Compound	Theory	Remark	Barrier height from the adsorbed reactant to the transition state [eV]
the reaction cyclo[CCHCHCH(O)CHCH]* → cyclo[CCCHCH(O)CHCH]* + H* on Ru(10-15)	optB88-vdW//rev-vdW-DF2	the same calculation in rev-vdW-DF2 missed its lab check	0.84
CN(ads) → C(ads) + N(ads) on Mo(111)	RPBE//rev-vdW-DF2	-	0.79